ferroelectric LiTaO3, Mn incorporated on the Ta sublattice (Mn_Ta)
functional: DD-RSH-CAM
remark: this charge state isn't settled
shortest Mn–O separation, defect charge +2: 1.84 Å
Mn displacement from the ideal lattice site, charge state +2: 0.27 Å
shortest Mn–O separation, defect charge +1: 1.84 Å
Mn displacement from the ideal lattice site, charge state +1: 0.23 Å
shortest Mn–O separation, defect charge 0: 1.85 Å
Mn displacement from the ideal lattice site, charge state 0: 0.17 Å